Computed values

GGA-PBE predicts that CdZnSi₂O₆ [#146] (uniaxial strain ∥ [11̄00]: +2%) (remark: doubtful) has a hole effective mass (harmonic mean over directions) of 2.241 mₑ.